First-principles data

Task: estimate the r2SCAN result for Ca<sub>2</sub>MgAu<sub>7</sub> intermetallic in P-4m2, No. 115.
Answer: L* value 80, a* 1, CIELAB b* (+ yellow, − blue) 10 and C* 10

Q: What does r2SCAN give for Eu<sub>3</sub>UO<sub>6</sub> (europium uranium oxide) in R-3, No. 148?
A: The Eu local moment is 6.43 μB.